First-principles data

Calculations on O-for-N substitution at the (11-21) twin interface in WC-type TaN (1 solute atom per 0.66 nm²) with GGA-PBEsol (remark: not checked against measurements) yield a segregation energy from a substitutional site in bulk TaN (negative if bound) (most stable site) of -0.60 eV.